Calculated properties

We ran DFT (r2SCAN) on Sn_{Al} in wurtzite aluminum nitride (space group P63mc) (charge-state-specific ground-state geometry) (remark: not checked against measurements) and found that its V_rel (q = +1, EF = VBM) is 7.9 Å³, its relaxation volume ΔV_rel of the +1 charge state, Fermi energy at the conduction band edge is 14.7 Å³, its biaxial strain coefficient of the formation energy ((001) plane, tensile strain positive) in charge state +1, Fermi energy at the valence-band maximum is -49 meV/% and its rate of change of formation energy with axial tensile strain, stress applied along [100] only, charge +1, electron chemical potential at the valence band maximum is -18 meV/%.
We ran ωB97M-V//ωB97X-D3(BJ) on the gas-phase dissociation PhOMe⁻ (in loosely held pieces) → OPh⁻ + CH3 (parent molecule: anisole) (remark: not checked against measurements; the ion is at best metastable) and found that its dissociation energy at 0 K is 0.11 eV.
When an N atom (in C4H15HfN2O3Si; bonded to 2 C, Si and Hf) of the adsorbed product of the step Hf-O-H* + SiH(NMe2)3 → Hf-O-SiH(NMe2)2* + HNMe2 (earlier: HfCl4 binds at O-H and loses Cl as HCl, then H2O replaces the grafted group's Cl with OH, releasing HCl (three times)) on α-cristobalite SiO2(101) with 4.9 single silanols per nm² (coverage 0.61 per nm²) is calculated with HSE06 ΔSCF on r2SCAN+rVV10 geometries (remark: its lab check passed, but had no case like this; the product may have lower forms), the BE(N 1s) relative to E_vac of the surface prior to adsorption (single-line experimental calibration) is 404.92 eV.
We ran ωB97M-V//PBE0-D3(BJ) on the gas-phase reaction SiH2(NMe2)2 + NH3 → SiH2(NH2)(NMe2) + HNMe2 (remark: not checked against measurements; the barrier from the reactants' complex may be much higher) and found that its ΔH‡ (298 K), one step, relative to separated reactants is 104.3 kJ mol⁻¹, its single-step activation free energy from separated reactants at 298 K and 1 bar is 155 kJ mol⁻¹, its single-step activation free energy from separated reactants at 500 K and 1 bar is 189 kJ mol⁻¹ and its single-step activation free energy from separated reactants at 700 K and 1 bar is 222 kJ mol⁻¹.
We ran r2SCAN+rVV10 on Y-doped wurtzite AlN with Y on 16.7% of cation sites ((0001) film, biaxial strain ε = -1%, one quasi-random cation arrangement in an Al40Y8N48 cell) (remark: not checked against measurements) and found that its κ⊥ (static, perpendicular to c, fixed strain) is 9.05 and its static dielectric constant along c at fixed strain is 11.05.
We ran hybrid DFT (HSE06) on interstitial lithium diffusion in θ-aluminium oxide (space group C2/m) (path: the lowest for long-range travel along one line, charge +1) (remark: not checked against measurements) and found that its lowest principal value of the elastic dipole difference, saddle point minus orientation-averaged ground state (positive = expansive) is -2.3 eV, its middle principal value of the elastic dipole difference between the transition state and the orientational average of the ground state, positive for expansion is -0.6 eV and its largest eigenvalue of ΔPij = Pij(saddle) − ⟨Pij(ground state)⟩ averaged over orientations (positive for lattice expansion) is 5.1 eV.
When O interstitial near the interfaces of ZrO2 on SiO2 on Si(001) (3.2 Å into the amorphous ZrO2 from interface 3, the second interface of SiO2 with ZrO2, bonded to 3 Zr at charge -2) is calculated with DFT (r2SCAN) (remark: one site in one model; shallow levels aren't counted), the defect charge stable across the Si bandgap is -2 e.
When perovskite-type BaTiO3 with 2 Y on the Ti sublattice and 1 vacancy on the O sublattice per 8 formula units (lowest-energy config. found, stress σ = 0, s.g. P1) is calculated with r2SCAN+rVV10 (remark: not checked against measurements), the greatest distance of any O atom from its ideal site is 0.37 Å.
When an O atom (neighbours Zn at 1.97 Å (which has 4 O), In at 2.15 Å (4 O), In at 2.16 Å (5 O), In at 2.44 Å (6 O); 2.57 Å from the defect) at interstitial H (charge 0; as H on metal; nearest metals Zn at 1.8 Å, Zn at 1.9 Å, In at 2.0 Å, Zn at 2.4 Å and Ga at 3.2 Å) in amorphous phase of In-Ga-Zn-O with 2:1:1 cation stoichiometry is calculated with DFT (r2SCAN) (remark: a learned potential made the glass; this form is never the stable one in HSE06), the Ns↑ − Ns↓ in the atom's PAW sphere is 0.003 electrons and the p-projected spin density integrated over the atomic PAW sphere is 0.078 electrons.
When the (011) surface of polar orthorhombic (Pca21) Hf0.5Zr0.5O2 (polar axis c, bare, lowest termination found, mean of both sides, with O²⁻ added on the polarization's positive face and O²⁻ taken off on its negative one) is calculated with r2SCAN+rVV10 (remark: not checked against measurements), the surface energy is 1.89 J/m².
When an O atom (bonded to 1 Ga and 2 Zn; 3.23 Å from the defect) at an O vacancy (charge +2; the missing O was bonded to 2 In and 2 Zn; nearest metals Zn at 2.3 Å, In at 2.6 Å, Zn at 2.8 Å, In at 2.8 Å and Ga at 3.1 Å) in amorphous In-Ga-Zn oxide (In:Ga:Zn = 5:1:3) is calculated with LAK on r2SCAN geometries (remark: such values missed their lab check; a learned potential made the glass; includes a lasting rearrangement of the glass), the ¹⁷O C_Q is 4.28 MHz.
We ran r2SCAN-D4//ωB97X-D3(BJ) on dissociative electron attachment to gas-phase CH2FCH2 yielding H⁻ and C2H3F (parent molecule: 2-fluoroethyl radical) (remark: not checked against measurements) and found that its thermodynamic threshold (T = 0 K) is 0.87 eV.
We ran scalar-relativistic r2SCAN on the Cr + Ir system (two neutral atoms in free space) (lowest state found, E(AB) − E(A) − E(B)) (remark: not checked against measurements) and found that its E_int at R = 0.3 Å is 10211.8 eV, its E_int at R = 0.35 Å is 6796.1 eV, its E_int at R = 0.4 Å is 4620.1 eV, its E_int at R = 0.45 Å is 3230.0 eV, its E_int at R = 0.5 Å is 2323.2 eV and its E_int at R = 0.6 Å is 1267.2 eV.
When the process SbH2F(g) + e⁻ → SbHF(g) + H⁺(g) + 2e⁻ is calculated with r2SCAN-D4//ωB97X-D3(BJ) (remark: not checked against measurements), the thermodynamic threshold (T = 0 K) is 16.28 eV.
We ran HSE06-D3(BJ) on r2SCAN+rVV10 geometries on a WSSe/MoSe2 heterobilayer with AbA CaC stacking (WSSe on top, S-W-Se from bottom to top) (stacking listed bottom to top, anions in uppercase, layers strained to a common in-plane lattice constant) (remark: not checked against measurements; sensitive to the layer spacing, which this method didn't relax) and found that its energy difference ΔE with respect to the AbA BcB stacking order is 7.87 meV per unit cell.
We ran vdW-DF2 on SO2 on clean Ir(111) (0.98 intact molecules per nm²) (remark: the same calculation in r2SCAN+rVV10 missed its lab check) and found that its adsorbate binding energy Eb (more negative = stronger binding) is -0.83 eV.
When SiClF2 adsorbate on IrSi(011) with Si termination, indexed with axes b < a < c is calculated with optB88-vdW//rev-vdW-DF2 (remark: the same calculation in rev-vdW-DF2 missed its lab check; some starts fell apart, so it may be short-lived), the formation energy with HF(g), SiH4(g), HCl(g) and H2(g) as reference species is -4.84 eV.
We ran r2SCAN on HSE06 geometries on Co_{Ga} in β-gallia (space group C2/m) (charge +1, spin 1/2, on the Ga site with 6 O at a mean 2.00 Å, about Cs symmetry, nucleus: O with 1 Co at 1.87 Å and 2 Ga at 1.87 to 1.99 Å, 1.87 Å from the atom with the most spin, mean of 2 alike) (remark: in a test radical the isotropic part was over 25% off the all-electron value) and found that its isotropic ¹⁷O hyperfine constant A_iso is -5.09 MHz and its b(¹⁷O) in A∥ = a + 2b is 7.05 MHz.
We ran B2GP-PLYP-D3(BJ)//ωB97X-D3(BJ) on gaseous BO (name: boron monoxide) (remark: not checked against measurements) and found that its vertical ionization potential is 13.03 eV, its first adiabatic ionization energy is 13.05 eV, its vertical electron affinity is 2.39 eV and its vertical detachment energy (VDE) of the anion is 2.47 eV.
When the reaction [C4H7O]* + Ru(PhEt)(Et-chd) → [C4H7O]Ru(PhEt)* + Et-chd (Ru(PhEt)(Et-chd) = (1-ethyl-1,4-cyclohexadiene)(ethylbenzene)ruthenium) at a full inhibitor layer of butanal (bound by butanal → C4H7O* + ½ H2; 3.8 per nm²), less one molecule per cell, on bare Ru(0001) surface (at a gas pressure of 10 Pa, in a 1.57 nm² simulation cell) is calculated with transition-state theory on r2SCAN+rVV10 (remark: not checked against measurements; a spectator ligand has slipped on or left its metal; from a constrained structure, not a true saddle; with estimated vibrations), the log10(r_net / s⁻¹) per site at 150 °C, competing reactions neglected is -7.9, the log10(r_net / s⁻¹) per site at 250 °C, competing reactions neglected is -6.4 and the log10(r_net / s⁻¹) per site at 350 °C, competing reactions neglected is -5.4.
When trisilylamine adsorbed on amorphous InGaZnO4 with 6.9 OH per nm² (coverage 0.86 per nm², reacted: split into Si3NH8 (on O) and H (on Ga), 1 Si-H bond opened) is calculated with ωB97M-V//r2SCAN+rVV10 (remark: not checked against measurements; one small patch, and a learned potential made the glass; the surface is metastable, as it has a lower form; other products may be lower), the reaction energy for chemisorption from the gas, with reaction at the surface (negative = exothermic) is -2.04 eV.
When the ionizing electron–MoBr2(CO) collision in the gas phase that yields the MoBr2 cation, a neutral CO fragment and 2 free electrons is calculated with CCSD(T)//ωB97X-D3(BJ) (remark: not checked against measurements), the thermodynamic threshold (T = 0 K) is 9.45 eV.
When the gas-phase reaction GaH2(OSiMe3) → GaH + SiMe3(OH) is calculated with transition-state theory on ωB97M-V//PBE0-D3(BJ) (remark: not checked against measurements), the log10 of the HPL rate constant k∞ in s⁻¹ at 200 °C is -12.8, the log10 of the HPL rate constant k∞ in s⁻¹ at 300 °C is -8.1 and the log10 of the HPL rate constant k∞ in s⁻¹ at 400 °C is -4.9.
We ran DFT (r2SCAN) on Mn_{Al} in scandium trialuminide (space group Pm-3m) and found that its defect relaxation volume (216-site supercell) is 0.6 Å³, its shortest defect–Al distance is 2.83 Å, its net atomic charge of the Mn defect atom from Bader analysis is -0.37 e and its Mn defect site moment along the supercell's total magnetic moment is 3.64 Bohr magnetons.